Simulation summary

methyl-terminated amorphous SiO2 (model SiOCH, 2.8 Si-CH3 nm⁻² and 1.4 OH nm⁻²) with MoOCl4 chemisorbed via O-H* + MoOCl4 → O-MoOCl3* + HCl, reaction MoOCl3* + H2 → MoHOCl2* + HCl, 1.45 nm² periodic slab model
functional: rev-vdW-DF2//r2SCAN+rVV10
remark: not checked against measurements; one patch of a glass that a learned potential made; the reference surface relaxed to a lower form; the slab may have a lower form
activation energy Ea referenced to the adsorbed state: 1.20 eV
transition-state energy relative to the separated reactants: 1.12 eV
reaction energy before product desorption, relative to the separated reactants: 0.65 eV
ΔE_rxn (separated reactants → separated products): 0.83 eV
product desorption energy: 0.18 eV

otherwise H-terminated Si(110), reaction SiH4(g) → SiH3* + H* (dissociative adsorption) at two bonded surface atoms (bare Si and bare Si), 1.25 nm² simulation cell
functional: HSE06-D3(BJ)//r2SCAN+rVV10 with a CCSD(T) cluster correction
remark: r2SCAN+rVV10 missed its lab check on barriers
Ea (relative to the adsorbed state): 0.47 eV
transition-state energy relative to the separated reactants: 0.15 eV
reverse barrier: 2.51 eV
effective energy barrier (largest climb from any state to any later state on the path): 0.47 eV

chlorinated monoclinic HfO2(-111), with 2.3 terminal Cl and 6.9 bridging Cl per nm², etch step *HfCl2 + *O + HF(g) + HF(g) → *HfCl2-F + *O-H + HF(g) (HF splitting its H-F bond over HfCl2 and O, with a second HF as the proton's relay), at a site where one Hf atom starts bonded to O at 1.98, O at 2.03, O at 2.06, O at 2.17, O at 2.31, Cl at 2.42, Cl at 2.73 Å, 1.31 nm² cell
functional: rev-vdW-DF2//r2SCAN+rVV10
remark: not checked against measurements; a higher saddle may lie on the way; includes the strain of a crowded layer
activation energy Ea, referenced to the adsorbed state: 1.38 eV
transition-state energy relative to the separated reactants: 0.70 eV
reverse barrier from the adsorbed products: 0.58 eV

β-Si3N4(0001) with 6.0 OH and 6.0 NH per nm², carrying the product of O-H* + Ru(tmm)(CO)3 → O-Ru(CO)3(tmm·H)*, reaction Ru(CO)3(tmm·H)* + H2 → Ru(CO)2(tmm·H)(H2)* + CO, 1.50 nm² periodic slab model
functional: ωB97M-V//r2SCAN+rVV10
remark: not checked against measurements; a lower path may exist; the ligand could probably leave far faster unaided; the slab has a lower form
activation energy Ea referenced to the adsorbed state: 0.95 eV
transition-state energy relative to the separated reactants: 0.86 eV

clean Mo(110), reaction [C4H9O3P]H* + MoO2Cl2 → [C4H9O3P]MoO2Cl* + HCl at a full inhibitor layer of butylphosphonic acid (bound by BuPO3H2 → PC4H10O3* + ½ H2; 5.9 per nm²), less one molecule per cell,, 1.54 nm² periodic slab model
functional: optB88-vdW//r2SCAN+rVV10
remark: not checked against measurements; from a constrained structure, not a true saddle; the adsorbed precursor is ionized, so this holds only at about one per cell; the reference layer relaxed to a lower form
activation energy Ea referenced to the adsorbed state: 2.34 eV

OH-terminated α-Al2O3(0001) with a bridging-OH coverage of 15.3 per nm², reaction O-AlMe(OiPr)* + O3 → O-Al(OiPr)(OOOMe)* (oxidant's insertion; following O-H* + AlMe2(OiPr) → O-AlMe(OiPr)* + CH4; the grafted Al is bonded to one O and one OH of the surface), 1.37 nm² simulation cell
functional: HSE06-D3(BJ)//r2SCAN+rVV10
remark: not checked against measurements; a barrierless path may exist; a higher saddle may lie on the way; a lower path may exist; one determinant describes ozone poorly; the saddle covers only a later part of the step; the saddle may be that of another motion
activation energy from the start of the reaction path: 0.16 eV
transition-state energy relative to the separated reactants: -1.12 eV
reverse barrier: 2.39 eV

clean W(110), reaction EtOH → OEt* + H* (by O-H scission; EtOH = ethanol), 1.13 nm² periodic slab model
functional: rev-vdW-DF2//r2SCAN+rVV10
remark: r2SCAN+rVV10 missed its lab check on barriers
activation energy Ea referenced to the adsorbed state: 0.32 eV
transition-state energy relative to the separated reactants: -0.65 eV

hydrogen-passivated Si0.5Ge0.5(100)-2×1 surface with a single H bonded to every dimer atom, etch step (*Ge)(*GeH)(*Si)SiF + HF(g) → (*GeH)(*Si)SiF2 + *GeH (HF breaking the Si-Ge back bond), initial d(Si–F) = 1.61 Å, d(Si–Si) = 2.36 Å, d(Si–Ge) = 2.39 and 2.46 Å at the reacting Si, 2.39 Å bond cleaved, 1.22 nm² supercell
functional: rev-vdW-DF2//r2SCAN+rVV10
remark: r2SCAN+rVV10 missed its lab check on barriers; one random arrangement of the alloy
forward barrier from the adsorbed state: 1.39 eV
transition-state energy relative to the separated reactants: 1.04 eV
reverse barrier: 1.58 eV